## F on the clean ($\bar{1}$11) surface of monoclinic ZrO$_{2}$, areal density of adsorbates: 0.75 nm⁻²
r2SCAN+rVV10 results
remark: not checked against measurements
energy of adsorption, negative when adsorption is favorable: -3.14 eV
adsorption energy E$_{ads}$, with ½ E(F$_{2}$) as the adsorbate reference: -2.28 eV

## C2H4 adsorbed on Ru(0001)
rev-vdW-DF2 results
remark: this method missed its lab check
E$_{ad}$ (negative = bound): -1.45 eV
E$_{form}$ using CH$_{4}$ gas and H$_{2}$ gas as references: 0.90 eV